Simulation summary

According to r2SCAN+rVV10, the ligand transfer F* + BI3 → I* + BFI2, which hands I to a top Si atom (originally bonded to 3 O and 1 F) on α-cristobalite SiO2(101) with 4.9 × 10¹⁴ F atoms per cm² (in-plane supercell area: 1.63 nm2) (remark: not checked against measurements) has an adsorption energy before reaction (negative if bound) of -0.42 eV, a reaction energy (from the separated reactants to the separated products) of -0.03 eV, a reaction energy (from the separated reactants to the adsorbed products, before desorption) of -0.43 eV and a desorption energy of the gaseous product of 0.41 eV.